cubic nickel monogermanide in F$\bar{4}$3m; revPBE; calculated band gap 0.00 eV
monoclinic Ti$_{4}$CrMoN$_{6}$ in C2/m, +3.6% uniaxial strain along [100]; PBE; calculated band gap 0.00 eV
trigonal ordered Sn$_{0.125}$Ge$_{0.75}$Si$_{0.125}$ in P3m1; LDA; density of states within about 0.2 eV of the Fermi level 0.060 states/eV per atom
Zr2Mn12GaSn11 in P-6m2; PBE; largest spin moment on one atom 2.360 μB
hexagonal ordered W$_{0.5}$Mo$_{0.5}$Te$_{2}$ in P$\bar{6}$m2; PET-OMat-S+D3(BJ) (machine-learned potential) (remark: without LO-TO splitting); top optical phonon 288 cm-1
rhombohedral TaSiC$_{2}$ in R3m; PET-OMAD-S (machine-learned potential); elastic constant C44 55.85 GPa; Poisson's ratio (Hill average) 0.312; longitudinal speed of sound in a polycrystal 6.379 km/s; transverse speed of sound in a polycrystal 3.337 km/s; elastic Debye temperature 482.9 K
ScGe2SbS5 in P3m1; GLLB-SC; mean electron mass 0.74 m_e
tetragonal Y$_{5}$Mn$_{2}$Fe$_{8}$ in I4$_{1}$/a; PBE; net moment 0.97 μB/atom; vs measured: YFe1.6Mn0.4 (alloy, Fd-3m): saturation moment per atom 0.667 μB (extrapolated to 0 K from 80 K)
trigonal Al$_{2}$NP in P3m1, -1.5% biaxial strain in the (0001) plane; optB88-vdW; volume 14.9 Å³/atom
trigonal BaCd$_{2}$P$_{2}$ in P$\bar{3}$m1, -2.4% biaxial strain in the (0001) plane; PBE; volume 25.2 Å³/atom
orthorhombic CdZn$_{2}$Te$_{3}$ in C222$_{1}$; revPBE+D3; bulk modulus 47 GPa
tetragonal ordered Ba$_{0.5}$Sr$_{0.5}$TaO$_{3}$ in P4/mmm, -1.6% uniaxial strain along [100]; PBEsol; lattice constant c 8.133 Å; density 8.591 g/cm³; mean distance to the nearest neighbour 2.177 Å; shortest distance from Ta to its first shell of neighbours 1.994 Å; longest distance from Ta to its first shell of neighbours 2.060 Å; mean transverse strain 0.386 %
tetragonal barium ferroniobate in P4/mmm, started as Amm2; r²SCAN; energy of formation -2.82 eV/atom
rhombohedral CuAlTi$_{2}$O$_{6}$ in R3, -1.5% biaxial strain in the (0001) plane; rev-vdW-DF2 (remark: doubtful); hole mass (harmonic mean over directions) 3.966 m_e
antimony(III) sulfide, two-dimensional crystal, +2% biaxial strain in its plane; HSE06; calculated band gap 1.96 eV
orthorhombic ordered Hf$_{0.75}$Zr$_{0.25}$S$_{2}$ in Amm2; r²SCAN (remark: doubtful: it includes the strain energy of another functional's geometry); energy of formation -1.55 eV/atom